| formula | theory | electronic density of states near the Fermi level (within about 0.2 eV) [states/eV per atom] | spin polarization near E<sub>F</sub> [%] | highest spin moment of any atom [μ_B] | expt. |
|---|---|---|---|---|---|
| calcite-type FeCO<sub>3</sub> | LDA | 1.106 | -100 | 3.573 | ordered moment 5 μB (calcite type, for Fe, neutron diffraction) |